crystal & space group & case & theory & remark & result & expt. \\
\hline
ZrSi2-type hafnium disilicide & - & - & DFT (PBEsol) & - & volumetric mass density 8.19 g/cc; ΔE vs. competing phases -63 meV atom⁻¹; density of states at the Fermi level 0.21 per eV per atom & density = 7.98 g/cm³ \\
TiNiGe(2 1 0) & Pnma & slab: large & RPBE & - & H adsorption energy (RPBE) -0.72 eV; N adsorption energy (RPBE) -0.64 eV; RPBE adsorption energy difference E_ads(H) − E_ads(N) -0.08 eV & - \\
Li₂Ta₃N₄ & P6₃/mmc & - & r2SCAN meta-GGA & - & average volume per atom 9.8 Å^3/atom & - \\
NiZnAs & P-42m & (101) surface, no spin & r2SCAN meta-GGA & - & surface energy γ 0.83 J m⁻² & - \\
CaLuYO₄ & Pnma & - & HSE06 hybrid DFT & - & calculated bandgap 5.15 eV & - \\
lanthanum dicyanamide & Cmcm & - & r²SCAN+U, at the ground state's structure & - & Ce(III) 5d level depth below E_C (est.) 0.49 eV & - \\
Ca₄Bi₂O & Pnma & - & HSE06 with spin-orbit coupling & - & calculated bandgap 0.68 eV & - \\
Mg₁₁ZnP₄N₄ & P1 & - & a search for surface states (r²SCAN) & may differ on a face or cut of like energy & calculated surface E_g with a semi-local functional 1.60 eV & - \\
FeAlGe2O7 & P-1 & - & r²SCAN+U & - & volumetric mass density 5.43 g/cc; ΔE vs. competing phases 43 meV atom⁻¹ & - \\
Co2WGa & Fm-3m & - & r2SCAN meta-GGA & - & G 101 GPa; elastic modulus 264 GPa & - \\
Hf₂Ta₄Rh₅Ir₂Sb₇ & C2 & - & MS2 & - & average volume per atom 20.4 Å^3/atom & - \\
Ca₂BiTaO₆ & R3 & - & r2SCAN meta-GGA & - & hole self-trapping energy 0.88 eV; depth of the hole polaron level 1.84 eV & - \\
GaOF & Pnma & - & r²SCAN+rVV10 & - & formation enthalpy -2.47 eV per atom & - \\
La₃VO₇ & Pnma & Ca at the La position & the study of a defect (r²SCAN, against HSE06's band edges) & - & dopant E_form (mid-gap Fermi level) 0.64 eV & - \\
K₂Hf₃Pd₉P₇ & P6̄ & - & r2SCAN meta-GGA & - & magnetic moment per atom 0.00 μB per atom & - \\
LuInO₃ & P6₃cm & - & r2SCAN meta-GGA & - & average volume per atom 13.6 Å^3/atom & - \\